Task: estimate the DFT (r2SCAN) result for zinc beryllium sulfide (ZnBeS2) (#26).
Answer: formation energy per atom -1.08 eV/atom

Task: estimate the r2SCAN+U+rVV10 result for (NH4)2V(NH3)Cl5 (Pnma).
Answer: formation energy per atom -0.83 eV/atom

Task: estimate the DFT (r2SCAN) result for hafnium copper arsenide (Hf2CuAs) (#11).
Answer: formation energy per atom -0.70 eV/atom

Task: estimate the DFT (r2SCAN) result for Ni4RhGa5 (P4/mmm).
Answer: formation energy per atom -0.42 eV/atom

Q: What does r2SCAN+U give for chromium titanium oxide (Cr3Ti2O12) (#60)?
A: The formation energy per atom is -2.21 eV/atom.

Task: estimate the DFT (r2SCAN) result for intermetallic Pd2Au2In3 (#65).
Answer: formation energy per atom -0.35 eV/atom

Q: What does DFT (r2SCAN) give for intermetallic Ni2PdPt2 (#12)?
A: The formation energy per atom is -0.06 eV/atom.

Q: What does DFT (r2SCAN) give for strontium rhodium carbide (SrRh3C) (#221)?
A: The formation energy per atom is -0.11 eV/atom.

Q: What does r2SCAN+U give for calcium magnesium iron oxide (Ca2MgFeO6) (#12)?
A: The formation energy per atom is -2.29 eV/atom.

Task: estimate the r2SCAN+rVV10 result for rubidium scandium protactinium telluride (Rb3Sc2PaTe6) (#12).
Answer: formation energy per atom -1.35 eV/atom

Q: What does r2SCAN+rVV10 give for barium selenide (Ba3Se) (#166)?
A: The formation energy per atom is -1.12 eV/atom.

Task: estimate the DFT (r2SCAN) result for Li2PbHfF8 (I-4).
Answer: formation energy per atom -3.42 eV/atom